We ran HISS on a regular O atom near the interface of SiO2 on Si0.5Ge0.5(001) strained to Si (0.5 Å into the amorphous SiO2 from interface 1, total charge +1, reaction: H in a bond of the channel → H on the interface's O) (remark: one path at one site in one model; the reactants have a lower arrangement; not checked against measurements) and found that its activation energy of the forward reaction is 1.61 eV and its energy of the final state relative to the initial state is 0.14 eV.
We ran RPBE//rev-vdW-DF2 on Ti(CH2)(CH3)Cp2 adsorbed on Si/Ti-terminated Ti5Si3(0001) (remark: the same calculation in rev-vdW-DF2 missed its lab check; a bond is so stretched that an adsorbate may be little more than its pieces; the program warned about an electronic state; an adsorbate's ring lies on the surface, and has nearly left its metal) and found that its formation energy w.r.t. Ti(s) + CH4(g) + H2(g) is 13.71 eV.
When a single O vacancy in the near-interface region of an amorphous SiO2/(-201)-oriented β-Ga2O3 structure (1.0 Å into the β-Ga2O3 from interface 1, at a site bonded to 3 Ga + 1 Si, Fermi level at the VBM of β-Ga2O3, against O2 molecules) is calculated with HSE06 (remark: one site in one model; not converged with the cell's size; not checked against measurements), the formation energy of the defect with charge q = +2 is -1.36 eV.
When tin incorporated on the gallium sublattice adjacent to manganese incorporated on the gallium sublattice in wurtzite gallium nitride (charge +1, spin 2, about C1 symmetry, nucleus: Sn with 4 N at 2.02 to 2.05 Å, part of the defect, 3.27 Å from the atom with the most spin) is calculated with r²SCAN on HSE06 geometries, the spin-up minus spin-down electron count in the atom's Voronoi cell is 0.010 electrons.
When neutral Si–N hydrolysis of SiF3-N(SiH3)2 (Si3N4 cluster model) in water (no further explicit waters, etchant at 1 mol/L, associative path) is calculated with ωB97M-V/SMD//B3LYP-D4 (remark: this method missed its lab check; ωB97M-V's Si-N barriers are far below those from measured etch rates), the gas-phase electronic contribution to the activation free energy at 25 °C is 98.1 kJ/mol, the implicit solvation term in ΔG‡ (25 °C) is -11.7 kJ/mol, the ZPE correction to the activation free energy at 25 °C is -0.3 kJ/mol, the thermal correction to ΔH‡ at 25 °C (ZPE not included) is -3.5 kJ/mol and the activation entropy term −TΔS‡ at 25 °C is 31.4 kJ/mol.
When rutile-phase TiO2 doped substitutionally with 1 In in place of Ti and interstitially with 1 Li per 16 formula units (lowest arrangement found, stress-free, space group P1, the ideal rutile cell's axes a ≤ b, single domain at 0 K and fixed strain) is calculated with r²SCAN+rVV10 with PBEsol's Born charges and ε∞ (remark: this method missed its lab check; the rutile cell can't hold a distortion that may lower it; undoped rutile TiO2 comes out much too soft), the average static dielectric constant is 150, the εa(0) is 132, the zero-frequency dielectric constant for E ∥ b is 143 and the static permittivity εc is 176.
We ran r²SCAN+rVV10 on the reaction In-O-H* + SiMe3(NMe2) → In-O-SiMe3* + HNMe2 (next cycle's ligand exchange; following O-H* + InMe3 → O-InMe2* + CH4 and then O-InMe2* + H2O → O-InMe(OH)* + CH4 and then O-InMe(OH)* + H2O → O-In(OH)2* + CH4; the grafted In is bonded to one O and one OH of the surface) on α-cristobalite SiO2(101) at a hydroxyl coverage of 4.9 nm⁻² (one OH per silanol Si) (1.63 nm² cell) (remark: the saddle covers only a later part of the step; the starting surface has a lower form) and found that its change in outward dipole moment per cell from the initial surface to the transition state is 0.10 e Å.
We ran ωB97M-V with measured sublimation enthalpies and rev-vdW-DF2's formation energy of the solid on the reaction Ni(EtCp)2(g) + SiH4(g) → NiSi(s) + 2 cyclo[C(CHCH3)CHCHCHCH](g) + 3 H2(g) (remark: this method missed its lab check) and found that its ΔH_rxn(298 K) is 0.39 eV.
When In on Hf's site next to Ta on Hf's site in monoclinic HfO2 in P21/c (charge -1, spin 1/2, about C1 symmetry, nucleus: Hf with 7 O at 2.05 to 2.25 Å, 3.43 Å from the atom with the most spin) is calculated with DD-PBE0 on HSE06 geometries, the spin-up minus spin-down electron count in the atom's Voronoi cell is 0.008 electrons.
We ran harmonic transition-state theory on optB88-vdW//rev-vdW-DF2 on the reaction CH3CH2C(O)CHCCCH* → CH2CH2C(O)CHCCCH* + H* on Ir(100) (remark: the same calculation in rev-vdW-DF2 missed its lab check on barriers) and found that its log10 of the forward rate constant in s⁻¹ at 200 °C is 7.9, its log10 of the forward rate constant in s⁻¹ at 300 °C is 8.7, its log10 of the forward rate constant in s⁻¹ at 400 °C is 9.3 and its log₁₀(k_−1/s⁻¹), reverse step, per site with θ = 1 for each reacting adsorbate, T = 300 °C is 5.6.
We ran HSE06+D3(BJ)//r²SCAN+rVV10 on a single Ni adatom on bare rutile TiO2(110) (unreacted with the surface) (remark: the same calculation in r2SCAN+rVV10 missed its lab check; the program warned about an electronic state; depends on the slab's thickness) and found that its −E_ads, relative to the free atom (positive for stable adsorption) is 2.06 eV.
We ran PBEsol on rescaled r²SCAN geometries on a free-standing 3.94 nm thick (0001) film of Ti in P63/mmc (17 atomic layers, 300 K, current along [1-100]) (remark: not checked against measurements; functionals differ widely on its moments) and found that its ballistic Landauer conductance per width is 35.2 G₀/nm, its Sharvin conductance per unit area is 0.699 ×10¹⁵ S/m², its ballistic conductance per unit area relative to bulk is 1.11, its ratio of electrical conductivity to that of the bulk for a common constant relaxation time is 0.947 and its ratio of majority-spin to total ballistic conductance is 50 %.
When an In atom (neighbours O at 2.06, 2.07 and 2.10 Å; H at 1.72 Å; nearest metal Ga at 2.89 Å; 1.72 Å from the defect) at interstitial H (charge -1; as H on metal; nearest metals In at 1.7 Å, In at 2.3 Å, Ga at 3.0 Å, In at 3.1 Å and Ga at 3.1 Å) in amorphous InGaO_x (In/Ga = 1/2) is calculated with HSE06 on r²SCAN geometries (remark: such values missed their lab check, which had only other elements; a learned potential made the glass; usually not the lowest form at this charge), the ¹¹⁵In NQCC (C_Q) is 413 MHz and the η (EFG) is 0.64.
We ran harmonic transition-state theory on optB88-vdW//rev-vdW-DF2 on the reaction Al(N(CH3)2)3* → Al(N(CH3)2)2* + N(CH3)2* on Al-terminated θ-CuAl2(001) precovered with 3.8 N(CH3)2 per nm² (1.83 nm² cell) (remark: the same calculation in rev-vdW-DF2 missed its lab check on clean surfaces' barriers; the surface itself rearranges; the layer rearranges into a higher form than its reference, and a lower one may exist; may be too fast, as any rise to the separated fragments isn't counted) and found that its log10 of the forward rate constant in s⁻¹ at 200 °C is 2.7, its log10 of the forward rate constant in s⁻¹ at 300 °C is 4.4, its log10 of the forward rate constant in s⁻¹ at 400 °C is 5.7 and its log10 of the reactive uptake coefficient at 300 °C, excluding site blocking by the layer is -6.7.
We ran r²SCAN with half a core hole on an O atom (neighbours Ga at 1.80 Å (which has 4 O), Ga at 1.91 Å (5 O), In at 2.18 Å (5 O); 1.93 Å from the defect) at an O vacancy (charge +2; the missing O was bonded to 1 In, 2 Ga and 1 Zn; nearest metals Ga at 2.1 Å, In at 2.2 Å, Ga at 2.3 Å, Zn at 2.4 Å and Ga at 3.6 Å) in a-InGaZnO4 (cooling rate 270 K/ps) (1 eV broadening, energy scale calibrated to ZnO's measured peak) (remark: not checked against measurements; a learned potential made the glass) and found that its O K-edge peak absorption cross section (single peak) is 1.31 Mb.
We ran harmonic transition-state theory on optB88-vdW//rev-vdW-DF2 on the reaction Co(acac)2* → Co(CH3C(O)CHC(CH2)O)(acac)* + H* on Si-terminated CoSi2(111) precovered with 4.0 CH3 per nm² (1.49 nm² cell, acac: acetylacetonate) (remark: the same calculation in rev-vdW-DF2 missed its lab check on clean surfaces' barriers; the surface itself rearranges; may be too fast, as any rise to the separated fragments isn't counted) and found that its log10 of the forward rate constant in s⁻¹ at 200 °C is 10.3, its log10 of the forward rate constant in s⁻¹ at 300 °C is 11.0, its log10 of the forward rate constant in s⁻¹ at 400 °C is 11.5 and its log10 of the reactive uptake coefficient at 300 °C, excluding site blocking by the layer is 0.0.
When an H atom (neighbours Zn at 1.84 Å (which has 3 O), In at 1.87 Å (4 O), Zn at 2.20 Å (4 O); nearest O at 2.56 and 2.62 Å) at an O vacancy holding one H (charge +1; as H on metal; the missing O was bonded to 1 In and 3 Zn; nearest metals In at 1.8 Å, Zn at 2.1 Å, Zn at 2.2 Å, Zn at 2.2 Å and In at 3.3 Å) in amorphous InZnO_x (In/Zn = 1/3) is calculated with r²SCAN (remark: such values missed their lab check, which had only other elements; a learned potential made the glass), the ²H quadrupole coupling C_Q (eQV_zz/h) is 0.040 MHz and the η (EFG) is 0.68.
We ran HSE06 on r²SCAN geometries on a Ga atom (bonded to 6 O; 3.33 Å from the defect) at an O vacancy holding two H (charge 0; as two H on metals; the missing O was bonded to 3 Ga; nearest metals Ga at 1.7 Å, Ga at 1.9 Å, Ga at 2.0 Å, Ga at 3.2 Å and Zn at 3.2 Å) in amorphous GaZnO_x (Ga/Zn = 5/1) (remark: such values missed their lab check; a learned potential made the glass; includes a lasting rearrangement of the glass) and found that its ⁷¹Ga quadrupolar coupling constant C_Q is 22.7 MHz.
We ran r²SCAN on a vacant O site near the boundary between HfO2/SiO2 and a Si0.5Ge0.5(001) layer constrained to the in-plane Si lattice constant (1.1 Å into the amorphous SiO2 from interface 1, the upper (001) face of Si0.5Ge0.5 against SiO2, total charge 0, reaction: Si-Si + H2O → Si-OH + H-Si) (remark: one path at one site in one model; may include a change elsewhere in the stack; not checked against measurements) and found that its EIS relative to neutral site + H2O(g) is -0.27 eV, its energy of the transition state with respect to the neutral site plus free H2O is 0.23 eV and its relative energy of the final state (zero: separated neutral site and H2O gas molecule) is -2.47 eV.
We ran r²SCAN on a missing gallium atom adjacent to calcium incorporated on the gallium sublattice in β-gallium(III) oxide (on the Ga site with 4 O neighbours at a mean 1.84 Å and the Ga site with 4 O neighbours at a mean 1.84 Å, net spin 4 μB at charge +2 and 3 μB at charge +1, in a metastable form at charge +1) (remark: it has rearranged away from the named sites; one charge is never the lowest (negative U); the same atoms are lower as another defect; the spin is unsure; the carrier changes its orbital on the way; one charge would lose its carrier to a band; a real capture probably passes through an excited state; the host also self-traps holes; from an extrapolated curve; such barriers missed their lab check, and real ones can be far lower) and found that its classical hole capture barrier at charge +1 from the configuration coordinate diagram is 0.25 eV and its Eb (Marcus), hole capture, q = +1 is 0.23 eV.
When the recoil ejection of AlF from the surface of reconstructed variant of F-bearing amorphous Al2O3 (kick along the outward normal to the group AlF as a whole with ligands that it shared with its neighbours, which has 4 Al-O, 1 Al-F and 1 F-Al bonds to the surface and whose Al lies 2.99 Å below the highest atom, 1.11 nm² cell at 0 K) is calculated with r²SCAN (remark: a learned potential made the glass), the mean partial charge from Bader analysis on the aluminum attached to it before momentum transfer is 2.51 e, the mean partial charge from Bader analysis on the fluorine attached to it before momentum transfer is -0.89 e and the mean partial charge from Bader analysis on the oxygen attached to it before momentum transfer is -1.65 e.
When the Σ9(221)[1-10] STGB in CsCl-type NiAl with Mn substituted for Al (4.06 solute atoms per nm²) is calculated with r²SCAN + Landauer transport (remark: this method missed its lab check on pure metals' clean boundaries; a lower structure may exist; the functionals differ widely on the added resistance; what a magnetic solute adds depends strongly on the functional; may not be converged), the solute contribution to the specific grain boundary resistance is 0.080 fΩ m², the areal resistance is 1.19 fΩ m², the average reflection probability R is 55.8 % and the Landauer conductance per unit cross-sectional area is 0.4685 ×10¹⁵ S/m².
We ran transition-state theory on r²SCAN+rVV10 on the reaction Ge-Se + CH3OH → Ge-OCH3 + H-Se of one molecule with one Ge-Se bond in amorphous GeSe (at one 2.42 Å bond picked as typical, with the attacked Ge bonded to 3 Se and 1 Ge, and the leaving Se to 2 Ge at an angle of 93° to the bond) (remark: not checked against measurements; a learned potential made the glass; may be several orders of magnitude too high; leaves out any barrier to the bond's final parting; a higher saddle may lie on the way; no tunnelling or back reaction) and found that its common logarithm of the rate constant in s⁻¹ at T = 25 °C, given a molecule neighboring the bond is -11.1 and its base-10 logarithm of the per-bond reaction rate in s⁻¹ under equilibrium with the gas phase (p = 1 bar, T = 25 °C) is -38.8.
We ran RPBE//rev-vdW-DF2 on the reaction H2O2* → 2 OH* on Rh(111) precovered with 1.3 hfac per nm² (1.57 nm² cell, hfac: hexafluoroacetylacetonate) (remark: the saddle is mainly another motion than the bond's breaking) and found that its reverse Ea relative to isolated adsorbed products is 2.45 eV.